{"compound": "ordered PbSe0.25S0.75", "space_group": "Pm-3m", "method": "LDA", "remark": "doubtful: the cell and its end members may not have kept one structure", "formation energy referenced to the Fm-3m phases of PbS and PbSe [meV atom⁻¹]": 9.304}
{"compound": "Pb2SeS", "space_group": "P4/mmm", "method": "MACE-MPA-0 (machine-learned potential)", "remark": "doubtful: the cell and its end members may not have kept one structure", "formation energy referenced to the Fm-3m phases of PbS and PbSe [meV atom⁻¹]": 7.362}